* pyrochlore Gd2Sn2O7, absolute temperature 300 K: r2SCAN meta-GGA lattice thermal conductivity κL 4.4 W m-1 K-1, lattice contribution to thermal conductivity in the isotopically pure limit 4.4 W m-1 K-1, phonon thermal conductivity for a grain size of 100 nm 2.6 W m-1 K-1, lattice thermal diffusivity 1.8 mm²/s, CV per unit volume 2.49 MJ/(m³ K), heat-capacity-weighted anharmonic phonon linewidth as a percentage of frequency 3.2
* CrTeS (P3m1), absolute temperature 600 K: r2SCAN+rVV10 (remark: metallic, and in good metals electrons carry most of the heat; the lattice part leaves out scattering by electrons, so may be too high) κL,a 3.1 W m-1 K-1, phonon thermal conductivity along b 3.1 W m-1 K-1, κL,c 0.62 W m-1 K-1